DFT (r2SCAN) gives Hf9Ti3Os8Pd8 (C2/m) a V/N of 16.4 Å^3/atom.
DFT (r2SCAN) predicts that the (110) surface of tantalum technetium germanide TaTc24Ge4 (I-43m) has a work function φ of 4.65 eV.
SCAN gives Mn3 N3 O1 Sb1 (R3m) a maximum magnetic moment on an individual atom of 3.80 μ_B, a J_s of 0.00 T, an absolute DOS spin polarization at E_F of 0.00 % and an energy advantage of parallel spin alignment over the best alternative arrangement of -273 meV per magnetic atom.
r2SCAN+rVV10 gives H1 O4 Sc1 Se1 Y2 (R-3m) a magnetic moment per atom of 0.00 μB per atom.
DFT (r2SCAN) gives the manganese nickel antimonide Mn4NiSb4 (I4/m) a magnetic moment per atom of 0.00 μB per atom.
DFT (r2SCAN) predicts that TaWCN (Pmm2) has a V/N of 10.6 Å^3/atom.
r2SCANh gives the potassium niobium oxide KNbO2 (P6_3/mmc) a magnetic moment per atom of 0.00 μB per atom.
DFT (r2SCAN) predicts that the (100) surface of TiMoAl2 intermetallic (I4/mmm) has a work function φ of 4.13 eV.